Computed values

## ordered Al2S2Te0.5Se0.5 (space group Cm, no. 8)
rVV10 results
volume: 23.4 Å³ per atom